BaIrF6 (space group R-3) was studied in r2SCAN, where its m$_{e}$* (∥ ab) equals 34 m0 and its m$_{e}$* along c equals 23 m0.
Within r2SCAN, PtTi$_{5}$ (space group Cmmm) is found to have a net magnetic moment μ of 0.00 μB/atom.
Within GW (G0W0@r2SCAN), Ti$_{3}$Ba$_{4}$O$_{10}$ (space group I4/mmm) is found to have a calculated electronic band gap of 3.43 eV.
Within r2SCAN, ZnMgGe$_{2}$O$_{6}$ (space group C2/c) is found to have a G of 59.4 GPa, a Young modulus of 151 GPa, a Poisson ratio of 0.27, a calculated density of 4.97 g/cm³, an inverse volume compressibility of 96.4 GPa and a universal anisotropy index A^U of 1.3.
Ga$_{3}$Rh$_{2}$La (space group Cmcm) was studied in r2SCAN, where its La 5d PDOS per atom integrated over occupied states equals 2.1, its DOS-weighted average of E − E$_{F}$ over occupied La 5d states equals -2.42 eV, its La 4f PDOS per atom integrated over occupied states equals 0.2, its DOS-weighted average of E − E$_{F}$ over occupied La 4f states equals -1.71 eV, its Rh 4d PDOS per atom integrated over occupied states equals 8.3 and its DOS-weighted average of E − E$_{F}$ over occupied Rh 4d states equals -2.71 eV.
Within r2SCAN, AuLa$_{2}$Ca (space group Cmcm) is found to have a Ca 3d PDOS at E$_{F}$ (states/eV/Ca atom) of 0.56, a La 5d PDOS at E$_{F}$ (states/eV/La atom) of 1.13, a La 4f PDOS at E$_{F}$ (states/eV/La atom) of 0.11 and an Au 5d PDOS at E$_{F}$ (states/eV/Au atom) of 0.071.
Within r2SCAN, Ag$_{3}$Yb$_{5}$ (space group I4/mcm) is found to have an interband imaginary permittivity ε″ at 3 eV of 5.1 and an interband imaginary permittivity ε″ at 5 eV of 2.4.
Within r2SCAN, the Mössbauer signal from 155Gd nuclei in Al$_{4}$CoGdSi$_{2}$ (space group P4/mmm) is found to have a gadolinium isomer shift δ$_{IS}$ (rel. to source in SmPd$_{3}$ matrix) of 0.71 mm/s, a Gd Mössbauer quadrupole coupling constant e²qQ of 3.70 mm/s, a V$_{zz}$ at the Gd nucleus of 8.40 ×10²¹ V/m² and an electric field gradient asymmetry η at the gadolinium nucleus of 0.02.
C15H13BrO3S (space group P21) was studied in r2SCAN+rVV10, where its C 2p PDOS per atom integrated over occupied states equals 2.7, its occupied C 2p band center relative to the valence band maximum equals -5.33 eV, its H 1s PDOS per atom integrated over occupied states equals 0.7, its occupied H 1s band center relative to the valence band maximum equals -5.99 eV, its O 2p PDOS per atom integrated over occupied states equals 4.3 and its occupied O 2p band center relative to the valence band maximum equals -4.35 eV.
Within r2SCAN, SnInIrCa (space group C2/m) is found to have an E$_{form}$ of -0.60 eV per atom.
Within r2SCAN+rVV10 shifted to the HSE06 gap, YSrCsBr$_{6}$ (space group P$\bar{3}$1c) is found to have an ordinary refractive index at 589 nm of 1.72 and a RI at 589 nm (along c) of 1.71.
SnGaAg$_{2}$Ba (space group Imm2) was studied in r2SCAN, where its E$_{form}$ equals -0.38 eV per atom.
Al$_{4}$Ru$_{5}$Sc (space group P4/mmm) was studied in r2SCAN, where its single-crystal elastic constant C11 equals 312 GPa, its single-crystal elastic constant C12 equals 142 GPa, its single-crystal elastic constant C13 equals 148 GPa, its single-crystal elastic constant C33 equals 311 GPa, its single-crystal elastic constant C44 equals 88.3 GPa and its single-crystal elastic constant C66 equals 109 GPa.
Within HSE06, VCeI$_{6}$ (space group P$\bar{3}$1m) is found to have a calculated electronic band gap of 0.55 eV.
Within r2SCAN, Mg5In5Sn2 (space group C2/m) (remark: metallic, and in good metals electrons carry most of the heat) is found to have a K/μ of 3.33, a speed of sound (longitudinal) of 3.48 km/s, a S-wave velocity V$_{S}$ of 1.61 km/s, an average acoustic velocity of 1.82 km/s, a θ$_{Debye}$ of 188 K and a minimum lattice thermal conductivity of 0.45 W/mK.
CuRu$_{3}$Ti$_{4}$ (space group Pmmm) was studied in r2SCAN, where its E$_{form}$ equals -0.62 eV per atom.
Within r2SCAN, La2MnN3 (space group Immm) is found to have a mean combined spin moment of each Mn atom and the polarization it induces of 3.79 μB.
NbLaN$_{2}$ (space group Pnma) was studied in r2SCAN, where its interband imaginary permittivity ε″ at 0.5 eV equals 65, its interband imaginary permittivity ε″ at 0.75 eV equals 28, its interband imaginary permittivity ε″ at 1 eV equals 22, its interband imaginary permittivity ε″ at 1.25 eV equals 18, its interband imaginary permittivity ε″ at 1.5 eV equals 16 and its interband imaginary permittivity ε″ at 2 eV equals 9.3.
Within HSE06, C10H8Cl2N8Zn (space group Cc) is found to have a calculated lowest direct bandgap of 4.58 eV and a bandgap calculated with spin–orbit coupling (SOC) of 4.48 eV.
ScAg$_{2}$Te$_{3}$ (space group P2$_{1}$/m) was studied in r2SCAN+rVV10, where its E$_{form}$ equals -0.55 eV per atom.
CuNbO3 (space group Pnma) was studied in r2SCAN, where its Cu 3d PDOS per atom integrated over occupied states equals 9.7, its occupied Cu 3d band center relative to the valence band maximum equals -0.91 eV, its Nb 4d PDOS per atom integrated over occupied states equals 2.6, its occupied Nb 4d band center relative to the valence band maximum equals -5.68 eV, its O 2p PDOS per atom integrated over occupied states equals 4.9 and its occupied O 2p band center relative to the valence band maximum equals -4.87 eV.
Sc4Nb2Si3C3 (space group C2/c) was studied in r2SCAN, where its (ρλ)_max (worst transport axis) equals 57.3 ×10⁻¹⁶ Ω m².
Within r2SCAN, Th$_{2}$CN$_{4}$ (space group I4/mmm) is found to have an energy above the convex hull of 150 meV/atom, a cohesive energy per atom of 6.84 eV per atom, a calculated density of 7.66 g/cm³ and a SOC-corrected formation energy of -1.315 eV per atom.
ScMgCa$_{2}$S$_{4}$ (space group P2/m) was studied in r2SCAN, where its Sc 3d PDOS per atom integrated over occupied states equals 1.8, its S 3p PDOS per atom integrated over occupied states equals 5.3 and its DOS-weighted average of E − E$_{F}$ over occupied S 3p states equals -4.97 eV.
Au$_{2}$Ag$_{2}$Ca$_{7}$ (space group Imm2) was studied in r2SCAN, where its (ρλ)_max (worst transport axis) equals 23.1 ×10⁻¹⁶ Ω m².
Within r2SCAN, TaNi12Sn3 (space group P4/mmm) is found to have a plasma energy ħω_p of 2.03 eV, an RMS Fermi velocity of 3.01 ×10⁵ m/s, a resistivity–mean free path product (ρλ) of 36.9 ×10⁻¹⁶ Ω m², a minimum plasma frequency of 1.24 eV, an ω$_{p}$,max of 2.32 eV and an electrical resistivity times electron mean free path (ρ·λ) for transport along the best axis of 27.7 ×10⁻¹⁶ Ω m².
Within r2SCAN, NaK$_{3}$Te$_{2}$O$_{8}$ (space group P$\bar{3}$m1) is found to have an energy above the convex hull of 50 meV/atom, a cohesive energy per atom of 3.72 eV per atom, a calculated density of 3.58 g/cm³ and a SOC-corrected formation energy of -1.500 eV per atom.
TlBeGaBr4 (space group P21/m) was studied in r2SCAN, where its non-SOC r2SCAN band gap equals 3.24 eV.
C$_{14}$H$_{32}$Gd$_{2}$O$_{28}$ (space group P$\bar{1}$) was studied in r2SCAN+rVV10, where its E$_{form}$ equals -1.11 eV per atom.
Within r2SCAN, Ga$_{4}$Ag$_{3}$MgLa$_{2}$ (space group P$\bar{4}$m2) is found to have a V$_{zz}$ at the La nucleus of 7.06 ×10²¹ V/m², an electric field gradient asymmetry η at the lanthanum nucleus of 0.13, a magnitude of the La quadrupole coupling constant of 35.2 MHz, a maximum lanthanum nuclear quadrupole resonance (NQR) frequency of 7.53 MHz, a V$_{zz}$ at the Mg nucleus of -0.74 ×10²¹ V/m² and an electric field gradient asymmetry η at the magnesium nucleus of 0.00.
ZnAuCu$_{4}$ (space group P2$_{1}$/m) was studied in r2SCAN, where its color coordinate L* equals 88, its CIE a* equals 2, its b* (CIELAB color) equals 9 and its C* (CIELAB color) equals 9.
Cr$_{2}$ScC$_{2}$ (space group Fddd) was studied in r2SCAN, where its mean net atomic charge of Sc from Bader analysis equals 1.62 e, its mean net atomic charge of Cr from Bader analysis equals 0.94 e and its mean net atomic charge of C from Bader analysis equals -1.75 e.